Computed values

Fe2RhBO6 (space group P2_12_12_1)
functional: r²SCAN+U
density ρ: 5.51 g/cm3

TaCo2Ir (space group I4/mmm)
functional: DFT (r2SCAN)
density ρ: 15.57 g/cm3
formation energy with respect to competing phases: 33 meV per atom
atomisation energy per atom: 6.43 eV/atom
total DOS at the Fermi energy: 0.55 per eV per atom

Cu2MgO4 (space group I4_1/amd)
functional: r²SCAN+U
density ρ: 4.57 g/cm3
formation energy with respect to competing phases: 102 meV per atom

rock-salt PbTe (space group Fm-3m)
functional: r²SCAN+rVV10
density ρ: 8.13 g/cm3
atomisation energy per atom: 3.29 eV/atom
lab value: density = 8.16 g/cm³ (given as specific gravity), cohesive energy = 465 kJ/mol (heats of formation)

Sc3ON2 (space group Immm)
functional: DFT (r2SCAN)
density ρ: 4.42 g/cm3
formation energy with respect to competing phases: -4 meV per atom
atomisation energy per atom: 6.69 eV/atom
total DOS at the Fermi energy: 0.20 per eV per atom

ScHf3N4 (space group Pm-3m)
functional: DFT (LDA)
density ρ: 11.96 g/cm3
formation energy with respect to competing phases: -1 meV per atom
total DOS at the Fermi energy: 0.26 per eV per atom

BiBO3 (space group P2_12_12_1)
functional: DFT (r2SCAN)
density ρ: 6.86 g/cm3
formation energy with respect to competing phases: 17 meV per atom
atomisation energy per atom: 5.37 eV/atom

Ta8Pt2C7 (space group P4/mmm)
functional: DFT (r2SCAN)
density ρ: 15.44 g/cm3
formation energy with respect to competing phases: 105 meV per atom
atomisation energy per atom: 8.15 eV/atom
total DOS at the Fermi energy: 0.40 per eV per atom

Al4SnO8 (space group C2/m)
functional: DFT (r2SCAN)
density ρ: 4.33 g/cm3
formation energy with respect to competing phases: 148 meV per atom
atomisation energy per atom: 5.93 eV/atom

Li7Ag2As3 (space group P6_3cm)
functional: r²SCAN+rVV10
density ρ: 4.14 g/cm3
formation energy with respect to competing phases: 13 meV per atom
atomisation energy per atom: 2.86 eV/atom

3R delafossite YCuO2
functional: DFT (r2SCAN)
density ρ: 5.00 g/cm3
formation energy with respect to competing phases: 21 meV per atom
atomisation energy per atom: 6.00 eV/atom

GeSi11C12 (space group P31m)
functional: r²SCAN+rVV10
density ρ: 3.49 g/cm3
formation energy with respect to competing phases: 35 meV per atom
atomisation energy per atom: 6.49 eV/atom

Ba6OSe2F6 (space group P-31m)
functional: DFT (r2SCAN)
density ρ: 5.02 g/cm3
formation energy with respect to competing phases: 86 meV per atom
atomisation energy per atom: 5.12 eV/atom

Fe5Sb2Te2 (space group P4_2/m)
functional: DFT (r2SCAN)
density ρ: 7.36 g/cm3
formation energy with respect to competing phases: 74 meV per atom
atomisation energy per atom: 3.65 eV/atom
total DOS at the Fermi energy: 0.48 per eV per atom

La2Th3Ge5 (space group R-3m)
functional: DFT (r2SCAN)
density ρ: 7.62 g/cm3
formation energy with respect to competing phases: 73 meV per atom
atomisation energy per atom: 5.36 eV/atom
total DOS at the Fermi energy: 0.68 per eV per atom

CsLaTe2 (space group R-3m)
functional: r²SCAN+rVV10
density ρ: 5.10 g/cm3
formation energy with respect to competing phases: -110 meV per atom
atomisation energy per atom: 4.26 eV/atom